DFT results

Within r²SCAN+rVV10, Ba<sub>2</sub>ZnSbAs (space group P2<sub>1</sub>/m) is found to have a vibrational free energy F<sub>vib</sub> at T = 50 K of 18 meV per atom, a vibrational free energy F<sub>vib</sub> at T = 100 K of 10 meV per atom, a vibrational free energy F<sub>vib</sub> at T = 200 K of -20 meV per atom, a vibrational free energy F<sub>vib</sub> at T = 298 K of -62 meV per atom, a vibrational free energy F<sub>vib</sub> at T = 600 K of -234 meV per atom and a vibrational free energy F<sub>vib</sub> at T = 1000 K of -523 meV per atom.
Within r²SCAN, LaNi<sub>2</sub>Si<sub>2</sub> (space group I4/mmm) is found to have a vibrational free energy F<sub>vib</sub> at T = 50 K of 37 meV per atom, a vibrational free energy F<sub>vib</sub> at T = 100 K of 34 meV per atom, a vibrational free energy F<sub>vib</sub> at T = 200 K of 17 meV per atom, a vibrational free energy F<sub>vib</sub> at T = 298 K of -9 meV per atom, a vibrational free energy F<sub>vib</sub> at T = 600 K of -132 meV per atom and a vibrational free energy F<sub>vib</sub> at T = 1000 K of -354 meV per atom.
rocksalt magnesium sulfide (space group Fm-3m) was studied in r²SCAN, where its vibrational free energy F<sub>vib</sub> at T = 50 K equals 42 meV per atom, its vibrational free energy F<sub>vib</sub> at T = 100 K equals 41 meV per atom, its vibrational free energy F<sub>vib</sub> at T = 200 K equals 29 meV per atom, its vibrational free energy F<sub>vib</sub> at T = 298 K equals 8 meV per atom, its vibrational free energy F<sub>vib</sub> at T = 600 K equals -99 meV per atom and its vibrational free energy F<sub>vib</sub> at T = 1000 K equals -299 meV per atom.
Within r²SCAN, Sr3Co(CN)3 (space group P63/m) is found to have a vibrational free energy F<sub>vib</sub> at T = 50 K of 80 meV per atom, a vibrational free energy F<sub>vib</sub> at T = 100 K of 77 meV per atom, a vibrational free energy F<sub>vib</sub> at T = 200 K of 64 meV per atom, a vibrational free energy F<sub>vib</sub> at T = 298 K of 44 meV per atom, a vibrational free energy F<sub>vib</sub> at T = 600 K of -55 meV per atom and a vibrational free energy F<sub>vib</sub> at T = 1000 K of -238 meV per atom.
Within r²SCAN, YbCoGa<sub>5</sub> (space group P4/mmm) is found to have a vibrational free energy F<sub>vib</sub> at T = 50 K of 28 meV per atom, a vibrational free energy F<sub>vib</sub> at T = 100 K of 24 meV per atom, a vibrational free energy F<sub>vib</sub> at T = 200 K of 3 meV per atom, a vibrational free energy F<sub>vib</sub> at T = 298 K of -28 meV per atom, a vibrational free energy F<sub>vib</sub> at T = 600 K of -169 meV per atom and a vibrational free energy F<sub>vib</sub> at T = 1000 K of -414 meV per atom.
Within r²SCAN, η-Nb3Fe3N (space group Fd-3m) is found to have a vibrational free energy F<sub>vib</sub> at T = 50 K of 46 meV per atom, a vibrational free energy F<sub>vib</sub> at T = 100 K of 44 meV per atom, a vibrational free energy F<sub>vib</sub> at T = 200 K of 32 meV per atom, a vibrational free energy F<sub>vib</sub> at T = 298 K of 10 meV per atom, a vibrational free energy F<sub>vib</sub> at T = 600 K of -98 meV per atom and a vibrational free energy F<sub>vib</sub> at T = 1000 K of -298 meV per atom.
Li3LaAs2 (space group P-3m1) was studied in r²SCAN, where its vibrational free energy F<sub>vib</sub> at T = 50 K equals 41 meV per atom, its vibrational free energy F<sub>vib</sub> at T = 100 K equals 38 meV per atom, its vibrational free energy F<sub>vib</sub> at T = 200 K equals 22 meV per atom, its vibrational free energy F<sub>vib</sub> at T = 298 K equals -3 meV per atom, its vibrational free energy F<sub>vib</sub> at T = 600 K equals -122 meV per atom and its vibrational free energy F<sub>vib</sub> at T = 1000 K equals -337 meV per atom.
AgCuInGaTe4 (space group I-4) was studied in r²SCAN+rVV10, where its vibrational free energy F<sub>vib</sub> at T = 50 K equals 20 meV per atom, its vibrational free energy F<sub>vib</sub> at T = 100 K equals 13 meV per atom, its vibrational free energy F<sub>vib</sub> at T = 200 K equals -15 meV per atom, its vibrational free energy F<sub>vib</sub> at T = 298 K equals -55 meV per atom, its vibrational free energy F<sub>vib</sub> at T = 600 K equals -222 meV per atom and its vibrational free energy F<sub>vib</sub> at T = 1000 K equals -502 meV per atom.